DFT results

formula, space group, theory, average electron effective mass [m₀]
CuV₃(PO₄)₄, Pm, r2SCAN+U, 3.00
K2PaUS6, P4/mmm, r2SCAN+rVV10, 4.40
BiPO₄, P2₁/m, DFT-r2SCAN, 0.66
C₁₃H₁₇NO, P2₁, r2SCAN+rVV10, 7.00
Sr₂AgNpS₅, Cmc2₁, DFT-r2SCAN, 5.90
V₄O₃F₉, P1, r2SCAN+U, 5.20
RbCeCdSe₃, Cmcm, r2SCAN+rVV10, 23.00
CdInF₅, C2/c, DFT-r2SCAN, 0.46
Ca₂MnO₄, Cmce, r2SCAN+U, 0.46
SrNi(SO4)2, R-3, r2SCAN+U, 48.00
C₂₆H₂₂MnN₁₂, P-1, r2SCAN+rVV10, 7.40
C₁₂H₂₀F₂GeN₂O₂, C2/c, r2SCAN+rVV10, 4.20
Pb₂OClF, Cmme, DFT-r2SCAN, 0.39
CsRbGa2As2O7, Imm2, DFT-r2SCAN, 1.20
CsNaAl₂Br₈, R-3, r2SCAN+rVV10, 0.38
Na₆HCl₅, C2/m, DFT-r2SCAN, 1.70
TlPuO₄, P2₁/c, DFT-r2SCAN, 4.50
Gd₁₁Y₅O₂₄, C2, DFT-r2SCAN, 0.66
Li₂(BF₄)F, I4₁/amd, DFT-r2SCAN, 0.72
ReSbO₂F₈, P2₁/c, r2SCAN+rVV10, 45.00
PTeS3, P21/c, r2SCAN+rVV10, 1.30
Nb2OsPtSn2, I-42d, DFT-r2SCAN, 0.30
Rb₂KTlF₄, P2/m, DFT-r2SCAN, 0.70
C₆H₆N₂O₅, P-1, r2SCAN+rVV10, 2.20
NaBC, P-6m2, DFT-r2SCAN, 0.36
Ca3AlP3, Pnma, DFT-r2SCAN, 0.40
Cs₃Au₂Br₁₁, P2₁/c, r2SCAN+rVV10, 2.60
AgCo2F6, P-1, r2SCAN+U, 4.30
C₂₆H₃₆N₂O₁₀Zn, C2, r2SCAN+rVV10, 13.00
Rb3KLi2Bi2, P3m1, r2SCAN+rVV10, 0.14
KNaFeCl₄, P2₁, r2SCAN+U+rVV10, 27.00
Cs₂LiAmI₆, Fm-3m, r2SCAN+rVV10, 2.50